First-principles data

[r2SCAN] monoclinic Ga₅AlNP₅ in Pm, no. 6, neutral P-on-Ga antisite (P_Ga) (site 4 of 5), simulation box of 24 atoms: mean outward NN displacement Δr around the defect = 0.036 Å, maximum host-atom displacement = 0.218 Å